DFT results

When a (110) slab of MoSrF$_{6}$ (I4/m) (13.0 Å slab) is calculated with BEEF-vdW, the spin polarisation of the electronic states near the Fermi level is 39.63 % and the max. atomic spin moment m$_{s}$ is 1.685 Bohr magnetons.

We ran r2SCAN on Ni substituting for Fe in Fe$_{3}$Te$_{8}$ (R$\bar{3}$) (on 1 of 9 sublattice sites) (remark: doubtful) and found that its spin polarisation of the electronic states near the Fermi level is 13.89 %.

We ran r2SCAN on Se substituting for S (3-fold site) in cubic GaMo$_{4}$S$_{8}$ (Se doping level: 12.5%) and found that its spin polarisation of the electronic states near the Fermi level is -30.39 %, its net spin magnetic moment per cell is 0.999 Bohr magnetons and its max. atomic spin moment m$_{s}$ is 0.204 Bohr magnetons.

When Ti substituting for Y (site 1 of 2) in GaY$_{6}$Te$_{5}$ (C2/m) (on 1 of 18 sublattice sites) is calculated with r2SCAN, the spin polarisation of the electronic states near the Fermi level is 3.24 %.

When Nb substituting for Ti in Sr3Ti2RuO9 (Cmmm) (1 in 4) is calculated with r2SCAN (remark: doubtful), the spin polarisation of the electronic states near the Fermi level is -73.81 %.

We ran r2SCAN on a neutral O monovacancy (4-fold site) in VIn$_{2}$MgO$_{6}$ (R3) (calculated in a cell of 40 atoms) and found that its spin polarisation of the electronic states near the Fermi level is 99.69 %, its net spin magnetic moment per cell is 4 Bohr magnetons and its max. atomic spin moment m$_{s}$ is 0.844 Bohr magnetons.

We ran PBEsol on the (10-11) surface of EuCd2Sb2 (P-3m1) (10.7 Å film) and found that its spin polarisation of the electronic states near the Fermi level is 95.34 % and its max. atomic spin moment m$_{s}$ is 6.880 Bohr magnetons.

We ran r2SCAN on Cu2Ti3CrS8 (R-3m) (remark: not the ground state; doubtful) and found that its spin polarisation of the electronic states near the Fermi level is -24.43 %.

When a neutral Cu-on-Sb antisite in EuCuSb (P63/mmc) (24-atom cell) is calculated with HSE06, the spin polarisation of the electronic states near the Fermi level is 49.07 %, the net spin magnetic moment per cell is 56.73 Bohr magnetons and the max. atomic spin moment m$_{s}$ is 6.974 Bohr magnetons.

We ran PBEsol on Ag$_{2}$Pt$_{9}$Ni$_{3}$Ir$_{2}$ (I4/mmm) and found that its spin polarisation of the electronic states near the Fermi level is -15.45 %, its max. atomic spin moment m$_{s}$ is 0.672 Bohr magnetons and its mixing energy relative to IrNi$_{6}$Ag and IrPt$_{6}$Ag in the P4/mmm structure is -42.44 meV per atom.

When a (110) slab of Ni$_{4}$CoRh$_{4}$ (I4/mmm) (10.8 Å slab) is calculated with PBEsol, the spin polarisation of the electronic states near the Fermi level is -24.06 %.

We ran r²SCAN+D3(BJ)-ATM on a neutral Li interstitial defect in IrAg$_{2}$BaF$_{8}$ (P2/m) (calculated in a cell of 36 atoms) and found that its spin polarisation of the electronic states near the Fermi level is -58.73 %, its net spin magnetic moment per cell is 1.998 Bohr magnetons and its max. atomic spin moment m$_{s}$ is 0.489 Bohr magnetons.

When W substituting for Mo (site 2 of 2) in Cu3Mo2O9 (P-1) (1 in 4) is calculated with PBEsol (remark: doubtful: the cells may be in different spin or electronic states, so their differences needn't come from the stated change), the spin polarisation of the electronic states near the Fermi level is 15.30 % and the max. atomic spin moment m$_{s}$ is 0.562 Bohr magnetons.

When a (001) slab of Ga$_{12}$Mn (Im$\bar{3}$) (7.5 Å slab) is calculated with r2SCAN, the spin polarisation of the electronic states near the Fermi level is -11.70 % and the max. atomic spin moment m$_{s}$ is 3.754 Bohr magnetons.

We ran PBEsol on Hg substituting for Zn in Al$_{4}$ZnFe$_{3}$ (P4/mmm) (on 1 of 4 sublattice sites) (remark: doubtful) and found that its spin polarisation of the electronic states near the Fermi level is -8.13 %.

We ran r2SCAN on Nb substituting for vanadium in Cu$_{3}$Pd$_{4}$V (Pmma) (on 1 of 4 sublattice sites) and found that its spin polarisation of the electronic states near the Fermi level is 31.36 % and its max. atomic spin moment m$_{s}$ is 1.881 Bohr magnetons.